First-principles data

Nb4ScS8 (space group P6_3/mmc, No. 194) by r²SCAN → average atomic basin volume of scandium from Bader analysis 10.3 Å3, average atomic basin volume of niobium from Bader analysis 13.2 Å3, average atomic basin volume of sulfur from Bader analysis 23.6 Å3
MnSO4 (space group Cmcm) by r²SCAN+U → elastic stiffness C44 38.0 GPa, elastic stiffness C55 49.0 GPa, elastic stiffness C66 30.5 GPa
PdAg2Br8 (space group C2/m, No. 12) by r²SCAN+rVV10 → hole effective mass at 8° from the a axis 2.2 mₑ, mh* along b 2.4 mₑ, hole effective mass at 8° from the normal to the ab plane 6.8 mₑ
Sn2Zn4Y3 (space group C2/m, No. 12), Mössbauer hyperfine parameters of 119Sn by r²SCAN → Sn Mössbauer shift δ (w.r.t. CaSnO3 or SnO2) 1.71 mm/s, quadrupole splitting (QS) at the Sn site 0.52 mm/s, Vzz(Sn) -5.85 ×10²¹ V/m², Sn quadrupolar asymmetry parameter ηQ 0.68
C4H5AgN2 (space group P21/c) by r²SCAN+rVV10 → elastic stiffness C46 5.2 GPa
BiAlPd2Zr2 (space group I-42d, No. 122) by r²SCAN → average atomic basin volume of zirconium from Bader analysis 15.8 Å3, average atomic basin volume of palladium from Bader analysis 27.1 Å3, average atomic basin volume of aluminum from Bader analysis 12.7 Å3, average atomic basin volume of bismuth from Bader analysis 29.0 Å3
GaPt2MgSr (space group I-4m2, No. 119) by r²SCAN → number of electrons in occupied 5d states per Pt atom 9.3, Pt 5d-band center vs. EF (occupied states) -3.32 eV, number of electrons in occupied 4s states per Ga atom 1.5, Ga 4s-band center vs. EF (occupied states) -6.59 eV, number of electrons in occupied 4p states per Ga atom 2.5, Ga 4p-band center vs. EF (occupied states) -3.40 eV
SnPd6Mn (space group P4/mmm, No. 123) by r²SCAN → density of states at the Fermi level 0.63 per eV per atom
SnAgK2Cl8 (space group P-1, No. 2) by r²SCAN+rVV10 → electron effective mass 28.00 mₑ
CH3Cl3Te (space group P2_1/c, No. 14) by r²SCAN+rVV10 → pressure coefficient of the band gap dE_g/dP 24.9 meV/GPa, theoretical slope of Eg versus the natural logarithm of volume -0.29 eV, theoretical dE_g^dir/d ln V 0.17 eV, B 11.8 GPa
Y6SbSe5 (space group C2/m, No. 12) by r²SCAN+rVV10 → 450 nm reflectance 17 %, 550 nm reflectance 15 %, 633 nm reflectance 52 %, 650 nm reflectance 58 %
CaBa3Sb2O9 (space group P-3m1, No. 164) by r²SCAN → effective hole mass parallel to the ab plane 2.1 mₑ, hole effective mass along c 2.8 mₑ